First-principles data

- pristine Rh(111), surface Rh atom (bonded to H and 9 Rh; level with the adsorbate-free surface's top heavy atom; one of 6 alike) beside reacted SiH3(NEt2) (split into C4H10NSi (on Rh) and 3 × H (on Rh)), coverage 1.01 per nm²: r²SCAN ΔSCF on r²SCAN+rVV10 geometries (remark: its lab check passed, but had no case like this; other products may be lower) Rh 3d5/2 core-level binding energy relative to EF (calibrated against one experimental peak) 306.84 eV, rhodium 3d5/2 core-electron binding energy shift (ΔCEBE) from the same level in the substrate -0.38 eV, initial-state contribution to the substrate-referenced rhodium 3d5/2 binding-energy shift -0.43 eV, screening component of the substrate-referenced rhodium 3d5/2 binding-energy shift 0.05 eV